First-principles data

Crystal & Symmetry & Case & Method & Remark & Result \\
\hline
beta-silicon nitride & P6$_{3}$/m, No. 176 & Mg on the Si site, charge -1, spin 1/2, about Cs symmetry, nucleus: Si with 4 N at 1.73 to 1.74 Å, 3.34 Å from the atom with the most spin, mean of 4 alike & r2SCAN on HSE06 geometries & - & net spin on the atom (in its Voronoi cell) 0.000 electrons \\
c-silicon & - & Pd on a lattice site, charge -1, spin 1/2, about C1 symmetry, nucleus: Si with 3 Si at 2.34 to 2.37 Å and 1 Pd at 2.35 Å, 2.35 Å from the atom with the most spin & DD-PBE0 on HSE06 geometries & not the lowest state that a search found; the ground state is unsure & net spin on the atom (in its Voronoi cell) 0.167 electrons \\
low quartz (silica) & - & pair made of B on the Si site and interstitial H, charge -1, spin 1/2, about C1 symmetry, nucleus: Si with 4 O at 1.58 to 1.63 Å, 2.37 Å from the atom with the most spin & DD-PBE0 on HSE06 geometries & this charge is never the stable one & net spin on the atom (in its Voronoi cell) -0.001 electrons \\
hafnon (hafnium silicate) & - & pair made of the Hf vacancy and interstitial H, charge 0, spin 1/2, about C1 symmetry, nucleus: Hf with 8 O at 2.11 to 2.27 Å, 4.17 Å from the atom with the most spin & PBEsol on HSE06 geometries & this charge is never the stable one & net spin on the atom (in its Voronoi cell) 0.000 electrons \\
monoclinic HfO2 & P21/c & Cr on Hf's site, charge 0, spin 1, about C1 symmetry, nucleus: Cr with 6 O at 1.80 to 2.28 Å, part of the defect and with the most spin & DD-PBE0 on HSE06 geometries & - & net spin on the atom (in its Voronoi cell) 2.056 electrons \\
4H-silicon carbide & - & pair made of N on the C site and interstitial F, 4H polytype, charge +1, spin 1/2, on the quasi-cubic site of C, about Cs symmetry, nucleus: Si with 1 N at 1.79 Å and 3 C at 1.86 to 1.88 Å, 1.79 Å from the atom with the most spin, mean of 2 alike & r2SCAN on HSE06 geometries & this charge is never the stable one & net spin on the atom (in its Voronoi cell) -0.002 electrons \\
zinc-blende SiGe & F-43m & P on Ge's site next to a vacancy of Si, an ordered alloy, charge -2, spin 1/2, about Cs symmetry, nucleus: Si with 4 Ge at 2.40 Å, 6.24 Å from the atom with the most spin, mean of 2 alike & hybrid DFT (HSE06) & - & net spin on the atom (in its Voronoi cell) 0.008 electrons; net s spin on the atom (in its PAW sphere) 0.001 electrons; net p spin on the atom (in its PAW sphere) 0.003 electrons \\